Calculated properties

With r²SCAN+rVV10 with HSE06 band edges, we obtain for the C_P defect in BaCaMgSbP (Cmc2_1) a luminescence band width at room temperature for capture of an electron by the defect with charge 0 of 0.31 eV.
With r²SCAN with HSE06 band edges, we obtain for the F_O defect in Ba2BiSbO6 (R-3) a FWHM at room temperature of the luminescence from hole capture by a centre of charge -1 of 0.64 eV.
Calculations on Co on Al's site in sillimanite (Al2SiO5) (Pnma) (site 4a at 0 0 0) with r²SCAN with HSE06 band edges yield a luminescence band width at room temperature for capture of an electron by the defect with charge +1 of 0.68 eV.
Calculations on the Ho_K defect in Rb2K2OI2 (I4/mmm) with r²SCAN+rVV10 with HSE06 band edges (remark: further charges may be stable) yield a FWHM at room temperature of the luminescence from hole capture by a centre of charge +1 of 0.46 eV.
With r²SCAN with HSE06 band edges, we obtain for the Fe_Al defect in mullite-type Bi2Al4O9 (site 4e at 0 0 0.26) a luminescence band width at room temperature for capture of an electron by the defect with charge +1 of 0.74 eV.
With r²SCAN with HSE06 band edges, we obtain for the Zr_Pr defect in NaPrO2 (I4_1/amd) (remark: further charges may be stable) a FWHM at room temperature of the luminescence from hole capture by a centre of charge 0 of 0.66 eV.
With r²SCAN with HSE06 band edges, we obtain for the V_Cu defect in 2H-YCuO2 (remark: further charges may be stable) a luminescence band width at room temperature for capture of an electron by the defect with charge 0 of 0.46 eV.
Calculations on Se vacancy in Mg3Te2Se (Cc) with r²SCAN+rVV10 with HSE06 band edges (remark: further charges may be stable) yield a luminescence band width at room temperature for capture of an electron by the defect with charge +2 of 0.54 eV.
Calculations on the F_O defect in NbO(AsO4) (P4/n) (site 2c at 0.25 0.25 0.73) with r²SCAN with HSE06 band edges (remark: further charges may be stable) yield a FWHM at room temperature of the luminescence from hole capture by a centre of charge 0 of 0.61 eV.
Calculations on interstitial Se in Cd2SeS (P-4m2) with r²SCAN+rVV10 with HSE06 band edges yield a luminescence band width at room temperature for capture of an electron by the defect with charge +1 of 0.35 eV.
With r²SCAN with HSE06 band edges, we obtain for Tm on La's site in LaTmO3 (Pnma) (remark: further charges may be stable) a FWHM at room temperature of the luminescence from hole capture by a centre of charge -2 of 0.52 eV.
Calculations on the I_Te defect in orthorhombic RuTe2 with r²SCAN with HSE06 band edges yield a FWHM at room temperature of the luminescence from hole capture by a centre of charge 0 of 0.22 eV.